Q: What does r²SCAN+rVV10 give for arsenopyrite-type FeAsTe?
A: The energy of formation is -0.15 eV per atom.